Simulation summary

We ran r2SCAN+SOC on CdHg$_{2}$Zn$_{2}$S$_{5}$ [R3m, #160] (remark: doubtful: it includes the strain energy of another functional's geometry) and found that its E$_{form}$ is -0.63 eV per atom. When AlVO$_{4}$ [F$\bar{4}$3m, #216] is calculated with DFT-PBEsol, the E$_{form}$ is -2.66 eV per atom. When TaTcIrAl [F$\bar{4}$3m, #216] is calculated with r2SCAN+SOC (remark: doubtful: it includes the strain energy of another functional's geometry), the E$_{form}$ is -0.83 eV per atom. When HfFeIr$_{2}$CoNiGa$_{2}$ [I2$_{1}$2$_{1}$2$_{1}$, #24] is calculated with BEEF-vdW (remark: doubtful: it includes the strain energy of another functional's geometry), the E$_{form}$ is -0.43 eV per atom. When Y$_{3}$AuAl$_{3}$Si$_{2}$ [P$\bar{6}$2m, #189] is calculated with r2SCAN+SOC, the E$_{form}$ is -0.78 eV per atom. When a sheet of SnGeSSe [P21/m] (1 layer) is calculated with SevenNet-l3i5 (machine-learned potential) (remark: doubtful: it includes the strain energy of another functional's geometry), the E$_{form}$ is -0.31 eV per atom. We ran PBEsol+D3(BJ) on In$_{4}$SeS [C2/m, #12] (remark: doubtful: it includes the strain energy of another functional's geometry) and found that its E$_{form}$ is -0.30 eV per atom. We ran MACE-MPA-0 (machine-learned potential) on CdHgZn$_{2}$Sn$_{4}$Sb$_{8}$ [C2, #5] and found that its E$_{form}$ is 0.00 eV per atom.